Computed values

1. O-site F dopant in amorphous InGaZnO (In/Ga/Zn = 5/1/3), oxygen site, original nearest neighbors: Ga 1.85 Å, Zn 1.94 Å, Zn 1.95 Å: HSE06 (remark: a learned potential made the glass; not checked against measurements; one site in one model) reaction energy of filling the O vacancy (negative if favourable) (from ½F2, charge 0 when empty and +1 when filled, Fermi level at the conduction band minimum) -4.52 eV, reaction energy of filling the O vacancy (negative if favourable) (from ½F2, charge +2 when empty and +1 when filled, Fermi level at the conduction band minimum) -4.27 eV
2. N on O's site in amorphous In-Ga oxide (In:Ga = 2:1), at an O site originally bonded to Ga at 1.83 Å, In at 2.03 Å, In at 2.11 Å: HSE06 (remark: a learned potential made the glass; not checked against measurements, and a related check on crystals missed; one site in one model) reaction energy of filling the O vacancy (negative if favourable) (from ½N2, charge 0 when empty and -1 when filled, Fermi level at the conduction band minimum) 0.88 eV, reaction energy of filling the O vacancy (negative if favourable) (from ½N2, charge +2 when empty and -1 when filled, Fermi level at the conduction band minimum) 1.26 eV
3. F on O's site in amorphous InGaZnO4 of low density (5.53 g/cm³), at an O site originally bonded to Ga at 1.81 Å, Ga at 1.90 Å, In at 2.14 Å: HSE06 (remark: a learned potential made the glass; not checked against measurements; one site in one model) reaction energy of filling the O vacancy (negative if favourable) (from ½F2, charge 0 when empty and +1 when filled, Fermi level at the conduction band minimum) -4.48 eV, reaction energy of filling the O vacancy (negative if favourable) (from ½F2, charge +2 when empty and +1 when filled, Fermi level at the conduction band minimum) -4.18 eV
4. O-site N dopant in amorphous InGaZnO (In/Ga/Zn = 1/1/4), mean value over the sites: r2SCAN (remark: a learned potential made the glass; not checked against measurements, and a related check on crystals missed; the sites that gave a value needn't be typical) reaction energy of filling the O vacancy (negative if favourable) (from ½N2, charge 0 when empty and -1 when filled, Fermi level at the conduction band minimum) 0.44 eV, reaction energy of filling the O vacancy (negative if favourable) (from ½N2, charge +2 when empty and -1 when filled, Fermi level at the conduction band minimum) 0.45 eV
5. one Cl atom replacing one O atom in amorphous In-Ga oxide (In:Ga atomic ratio 1:2), at an O site originally bonded to Ga at 1.79 Å, Ga at 1.83 Å: HSE06 (relaxed in HSE06) (remark: a learned potential made the glass; not checked against measurements; one site in one model) reaction energy of filling the O vacancy (negative if favourable) (from ½Cl2, charge 0 when empty and +1 when filled, Fermi level at the conduction band minimum) -0.07 eV, reaction energy of filling the O vacancy (negative if favourable) (from ½Cl2, charge +2 when empty and +1 when filled, Fermi level at the conduction band minimum) -2.58 eV
6. one N atom replacing one O atom in amorphous Ga-Zn oxide (Ga:Zn atomic ratio 1:5), oxygen site, original nearest neighbors: Ga 1.80 Å, Zn 1.89 Å, Zn 1.98 Å: r2SCAN (remark: a learned potential made the glass; not checked against measurements, and a related check on crystals missed; one site in one model) reaction energy of filling the O vacancy (negative if favourable) (from ½N2, charge 0 when empty and -1 when filled, Fermi level at the conduction band minimum) 0.75 eV, reaction energy of filling the O vacancy (negative if favourable) (from ½N2, charge +2 when empty and -1 when filled, Fermi level at the conduction band minimum) 0.37 eV
7. one F atom replacing one O atom in amorphous In-Zn oxide (In:Zn atomic ratio 1:1), O site originally coordinated by three Zn at 1.97, 1.98 and 2.02 Å and one In at 2.21 Å: DD-PBE0 (remark: a learned potential made the glass; not checked against measurements; one site in one model) reaction energy of filling the O vacancy (negative if favourable) (from ½F2, charge 0 when empty and +1 when filled, Fermi level at the conduction band minimum) -5.04 eV, reaction energy of filling the O vacancy (negative if favourable) (from ½F2, charge +2 when empty and +1 when filled, Fermi level at the conduction band minimum) -4.70 eV
8. one N atom replacing one O atom in amorphous In-Zn oxide (In:Zn atomic ratio 1:3), O site originally coordinated by three Zn at 1.95, 2.00 and 2.03 Å and one In at 2.05 Å: DD-PBE0 (remark: a learned potential made the glass; not checked against measurements, and a related check on crystals missed; one site in one model) reaction energy of filling the O vacancy (negative if favourable) (from ½N2, charge 0 when empty and -1 when filled, Fermi level at the conduction band minimum) 0.47 eV, reaction energy of filling the O vacancy (negative if favourable) (from ½N2, charge +2 when empty and -1 when filled, Fermi level at the conduction band minimum) -0.59 eV
9. N on O's site in amorphous In-Ga oxide (In:Ga = 1:1), at an O site originally bonded to Ga at 2.02 Å, In at 2.09 Å, In at 2.17 Å, In at 2.33 Å: r2SCAN (remark: a learned potential made the glass; not checked against measurements, and a related check on crystals missed; one site in one model) reaction energy of filling the O vacancy (negative if favourable) (from ½N2, charge 0 when empty and -1 when filled, Fermi level at the conduction band minimum) -0.06 eV, reaction energy of filling the O vacancy (negative if favourable) (from ½N2, charge +2 when empty and -1 when filled, Fermi level at the conduction band minimum) -1.13 eV
10. O-site F dopant in amorphous InGaZnO (In/Ga/Zn = 1/4/1), O site with d(O–Ga) = 1.82 Å, d(O–Zn) = 1.96 Å, d(O–In) = 2.08 Å in the defect-free cell: DD-PBE0 (remark: a learned potential made the glass; not checked against measurements; one site in one model) reaction energy of filling the O vacancy (negative if favourable) (from ½F2, charge 0 when empty and +1 when filled, Fermi level at the conduction band minimum) -3.34 eV, reaction energy of filling the O vacancy (negative if favourable) (from ½F2, charge +2 when empty and +1 when filled, Fermi level at the conduction band minimum) -5.98 eV
11. O-site N dopant in amorphous InGaZnO (In/Ga/Zn = 3/2/1), site: O, original bond lengths: O–Ga 1.85 and 1.97 Å, O–In 2.25 and 2.63 Å: r2SCAN (remark: a learned potential made the glass; not checked against measurements, and a related check on crystals missed; one site in one model; includes a lasting rearrangement of the glass) reaction energy of filling the O vacancy (negative if favourable) (from ½N2, charge 0 when empty and -1 when filled, Fermi level at the conduction band minimum) -0.45 eV, reaction energy of filling the O vacancy (negative if favourable) (from ½N2, charge +2 when empty and -1 when filled, Fermi level at the conduction band minimum) 0.13 eV
12. O-site N dopant in amorphous InGaZnO (In/Ga/Zn = 5/1/6), site: O, original bond lengths: O–Zn 2.02 and 2.03 Å, O–In 2.17 and 2.19 Å: r2SCAN (remark: a learned potential made the glass; not checked against measurements, and a related check on crystals missed; one site in one model; in a larger cell the conduction band may take its electrons) reaction energy of filling the O vacancy (negative if favourable) (from ½N2, charge 0 when empty and -1 when filled, Fermi level at the conduction band minimum) 1.23 eV, reaction energy of filling the O vacancy (negative if favourable) (from ½N2, charge +2 when empty and -1 when filled, Fermi level at the conduction band minimum) 2.06 eV
13. O-site Cl dopant in amorphous InGaZnO (In/Ga/Zn = 4/1/1), original O-site coordination: 1 Zn + 3 In at 1.96, 2.09, 2.14 and 2.20 Å, respectively: HSE06 (relaxed in HSE06) (remark: a learned potential made the glass; not checked against measurements; one site in one model; includes a lasting rearrangement of the glass) reaction energy of filling the O vacancy (negative if favourable) (from ½Cl2, charge 0 when empty and +1 when filled, Fermi level at the conduction band minimum) -1.78 eV, reaction energy of filling the O vacancy (negative if favourable) (from ½Cl2, charge +2 when empty and +1 when filled, Fermi level at the conduction band minimum) -1.19 eV
14. one F atom replacing one O atom in amorphous In-Zn oxide (In:Zn atomic ratio 1:5), mean value over the sites: DD-PBE0 (remark: a learned potential made the glass; not checked against measurements; the sites that gave a value needn't be typical) reaction energy of filling the O vacancy (negative if favourable) (from ½F2, charge 0 when empty and +1 when filled, Fermi level at the conduction band minimum) -4.34 eV, reaction energy of filling the O vacancy (negative if favourable) (from ½F2, charge +2 when empty and +1 when filled, Fermi level at the conduction band minimum) -4.56 eV
15. O-site N dopant in amorphous InGaZnO (In/Ga/Zn = 10/1/1), oxygen site, original nearest neighbors: Ga 1.84 Å, In 2.04 Å, In 2.14 Å: HSE06 (remark: a learned potential made the glass; not checked against measurements, and a related check on crystals missed; one site in one model) reaction energy of filling the O vacancy (negative if favourable) (from ½N2, charge 0 when empty and -1 when filled, Fermi level at the conduction band minimum) 1.00 eV, reaction energy of filling the O vacancy (negative if favourable) (from ½N2, charge +2 when empty and -1 when filled, Fermi level at the conduction band minimum) 1.12 eV
16. O-site F dopant in amorphous InGaZnO (In/Ga/Zn = 4/2/3), O site with bonds of 1.82 Å to Ga, 1.97 and 2.02 Å to Zn and 2.26 Å to In before substitution: r2SCAN (remark: a learned potential made the glass; not checked against measurements; one site in one model) reaction energy of filling the O vacancy (negative if favourable) (from ½F2, charge 0 when empty and +1 when filled, Fermi level at the conduction band minimum) -4.78 eV, reaction energy of filling the O vacancy (negative if favourable) (from ½F2, charge +2 when empty and +1 when filled, Fermi level at the conduction band minimum) -3.90 eV
17. one F atom replacing one O atom in a-Ga₂O₃, Ga–O bond distances of 1.82, 1.91 and 1.95 Å at this oxygen site before the defect is introduced: HSE06 (relaxed in HSE06) (remark: a learned potential made the glass; not checked against measurements; one site in one model) reaction energy of filling the O vacancy (negative if favourable) (from ½F2, charge 0 when empty and +1 when filled, Fermi level at the conduction band minimum) -4.00 eV, reaction energy of filling the O vacancy (negative if favourable) (from ½F2, charge +2 when empty and +1 when filled, Fermi level at the conduction band minimum) -5.02 eV
18. one N atom replacing one O atom in amorphous In-Ga oxide (In:Ga atomic ratio 3:1), original O-site coordination: 1 Ga + 3 In at 1.97, 2.12, 2.19 and 2.32 Å, respectively: HISS (remark: a learned potential made the glass; not checked against measurements, and a related check on crystals missed; one site in one model) reaction energy of filling the O vacancy (negative if favourable) (from ½N2, charge +2 when empty and -1 when filled, Fermi level at the conduction band minimum) 1.11 eV
19. one F atom replacing one O atom in amorphous In-Zn oxide (In:Zn atomic ratio 5:1), in place of an O atom that had two Zn neighbors at 1.87 and 1.91 Å and one In neighbor at 2.03 Å: HSE06 (remark: a learned potential made the glass; not checked against measurements; one site in one model) reaction energy of filling the O vacancy (negative if favourable) (from ½F2, charge 0 when empty and +1 when filled, Fermi level at the conduction band minimum) -4.74 eV, reaction energy of filling the O vacancy (negative if favourable) (from ½F2, charge +2 when empty and +1 when filled, Fermi level at the conduction band minimum) -4.36 eV
20. O-site F dopant in amorphous InGaZnO (In/Ga/Zn = 3/1/1), in place of an O atom that had two Ga neighbors at 1.85 and 1.95 Å and one In neighbor at 2.16 Å: HSE06 (remark: a learned potential made the glass; not checked against measurements; one site in one model) reaction energy of filling the O vacancy (negative if favourable) (from ½F2, charge 0 when empty and +1 when filled, Fermi level at the conduction band minimum) -5.61 eV, reaction energy of filling the O vacancy (negative if favourable) (from ½F2, charge +2 when empty and +1 when filled, Fermi level at the conduction band minimum) -3.21 eV
21. O-site N dopant in amorphous InGaZnO (In/Ga/Zn = 1/2/1), Ga–O bond distances of 1.88, 1.93 and 1.98 Å at this oxygen site before the defect is introduced: DD-PBE0 (remark: a learned potential made the glass; not checked against measurements, and a related check on crystals missed; one site in one model; includes a lasting rearrangement of the glass) reaction energy of filling the O vacancy (negative if favourable) (from ½N2, charge 0 when empty and -1 when filled, Fermi level at the conduction band minimum) -0.99 eV, reaction energy of filling the O vacancy (negative if favourable) (from ½N2, charge +2 when empty and -1 when filled, Fermi level at the conduction band minimum) -1.34 eV
22. N on O's site in amorphous In-Zn oxide (In:Zn = 1:2), at an O site originally bonded to Zn at 1.95 Å, Zn at 2.03 Å, In at 2.12 Å, In at 2.51 Å: DD-PBE0 (remark: a learned potential made the glass; not checked against measurements, and a related check on crystals missed; one site in one model) reaction energy of filling the O vacancy (negative if favourable) (from ½N2, charge 0 when empty and -1 when filled, Fermi level at the conduction band minimum) 0.94 eV, reaction energy of filling the O vacancy (negative if favourable) (from ½N2, charge +2 when empty and -1 when filled, Fermi level at the conduction band minimum) 0.66 eV
23. N on O's site in amorphous In-Ga-Zn oxide (In:Ga:Zn = 2:1:3), mean over sites: HSE06 (remark: a learned potential made the glass; not checked against measurements, and a related check on crystals missed; the sites that gave a value needn't be typical) reaction energy of filling the O vacancy (negative if favourable) (from ½N2, charge 0 when empty and -1 when filled, Fermi level at the conduction band minimum) 0.84 eV, reaction energy of filling the O vacancy (negative if favourable) (from ½N2, charge +2 when empty and -1 when filled, Fermi level at the conduction band minimum) 1.09 eV
24. O-site N dopant in amorphous InGaZnO (In/Ga/Zn = 1/3/2), Ga–O bond distances of 1.85, 1.87 and 1.89 Å at this oxygen site before the defect is introduced: HSE06 (remark: a learned potential made the glass; not checked against measurements, and a related check on crystals missed; one site in one model) reaction energy of filling the O vacancy (negative if favourable) (from ½N2, charge 0 when empty and -1 when filled, Fermi level at the conduction band minimum) -1.27 eV, reaction energy of filling the O vacancy (negative if favourable) (from ½N2, charge +2 when empty and -1 when filled, Fermi level at the conduction band minimum) -1.01 eV